Computed values

With r2SCAN meta-GGA, we obtain for Cu2Au2Ga (Cmc21) a product of resistivity and electron mean free path along the least favourable axis of 19.0 ×10⁻¹⁶ Ω m².

Calculations on PbFeP2O7 (P21/c) with r²SCAN+U yield an E_above_hull of 0.0 meV atom⁻¹, a mass density of 5.02 g/cm3 and an E_form (SOC) of -2.211 eV per atom.

With HSE06 hybrid DFT, we obtain for ordered Cs0.5K1.5NaBi (P3m1) a computed bandgap energy of 0.44 eV.

Calculations on Cu3Pt3S8 (R-3m) with r2SCAN meta-GGA yield a N(EF) with SOC of 0.21 per eV per atom and an E_coh (SOC) of 4.01 eV per atom.

Calculations on La2BiInO7 (Imma) with r2SCAN meta-GGA yield an elastic tensor component C44 of 74.1 GPa, an elastic tensor component C55 of 74.4 GPa and an elastic tensor component C66 of 68.6 GPa.

Calculations on AgCuScF6 (C2/c) with r2SCAN meta-GGA yield a minimum Cu–F interatomic distance of 1.92 angstrom, a minimum Sc–F interatomic distance of 1.97 angstrom and a minimum Ag–F interatomic distance of 2.35 angstrom.

Calculations on La4NiPt2 (C2/m) with r2SCAN meta-GGA yield a Pt 5d orbital occupancy per atom of 8.8 and an occupied Pt 5d band centre relative to EF of -3.81 eV.

With r2SCAN meta-GGA, we obtain for Ru3Rh5 (Pmm2) a Ru 4d orbital occupancy per atom of 7.1, an occupied Ru 4d band centre relative to EF of -3.41 eV, a Rh 4d orbital occupancy per atom of 8.1 and an occupied Rh 4d band centre relative to EF of -3.30 eV.